Calculated properties

When C7H7Cl2N (space group P21/c) is calculated with r²SCAN+rVV10, the m_e* at 5° from [101] is 1.6 m0, the m_e* at 6° from [10−1] is 6.5 m0 and the effective mass of electrons along the crystallographic b axis is 30 m0.
When CaIn6Te10 (space group C2) is calculated with r²SCAN+rVV10, the effective mass of electrons along the crystallographic b axis is 0.44 m0, the m_e* at 11° from [101] is 0.58 m0 and the electron effective mass in a direction tilted 23 degrees from the c axis is 0.99 m0.
We ran r²SCAN+rVV10 on KCrP2Se4S3 (space group C2) and found that its effective mass of electrons along the crystallographic b axis is 1.7 m0, its m_e* at 16° from the ab-plane normal is 14 m0 and its effective mass of electrons at an angle of 16° to the crystallographic a axis is 18 m0.
We ran DFT (r2SCAN) on CdNiIO6 (space group P-31c) and found that its m_e* in the ab plane is 6.4 m0 and its electron effective mass m_e* along the c direction is 13 m0.
When K3SbSeS3 (space group R3c) is calculated with r²SCAN+rVV10, the m_e* in the ab plane is 1.1 m0 and the electron effective mass m_e* along the c direction is 1.1 m0.
When Cs5ScO4 (space group Pmmn) is calculated with r²SCAN+rVV10, the electron effective mass along a is 0.47 m0, the effective mass of electrons along the crystallographic b axis is 0.77 m0 and the electron effective mass m_e* along the c direction is 0.82 m0.
When CsPaOSe2 (space group P21/m) is calculated with r²SCAN+rVV10, the effective mass of electrons along the crystallographic b axis is 25 m0 and the electron effective mass in a direction tilted 7 degrees from the c axis is 40 m0.
We ran DFT (r2SCAN) on LiPbPO4 (space group Pna21) and found that its electron effective mass m_e* along the c direction is 0.49 m0 and its electron effective mass along a is 0.74 m0.